PBEsol gives monoclinic BaSbAs [No. 11] (+1% uniaxial strain along [001]) a volume per atom of 31.3 Å³ per atom.
PBEsol predicts that trigonal Sm6O6TeS2 [No. 162] has a max. atomic spin moment ms of 5.077 μB.
GW (G0W0@HSE06) gives K2GeI4 [I4/mmm] a calculated energy gap of 1.63 eV.
EAM (force field) gives tetragonal intermetallic TiPt2Al [No. 123] (-2% biaxial strain in the (001) plane) (remark: doubtful: it relaxed to a cell whose proportions differ from the given one's by over 8%) an energy difference ΔE with respect to the unstrained lattice of 6.266 meV atom⁻¹ and an average in-plane stress (tensile positive) of -3.249 GPa.
PBEsol gives Co8Fe4AlSi3 [Pm-3m] an a-axis length of 5.566 Å, a density of 7.763 g cm⁻³, a mean nearest-neighbour (NN) spacing of 2.394 Å, a minimum first-shell distance around Fe of 2.379 Å and a largest Fe–ligand distance in the first coordination shell of 2.421 Å.
AM05 gives orthorhombic Cd8SSe2Te5 [No. 25] a calculated energy gap of 0.43 eV.
HSE06 predicts that trigonal Ge2Bi2S5 [No. 164] (P-3m1 order with 14% unlike pairs) has a calculated energy gap of 0.00 eV.
PBEsol predicts that tetragonal intermetallic Fe5Ga2Al [No. 139] (spins ferromagnetic) has a magnetization M of 0.93 μB per atom.